First-principles data

r²SCAN+rVV10 gives Y₂Bi₄Se₉ (space group P3̄m1, no. 164) a formation energy of -0.99 eV per atom.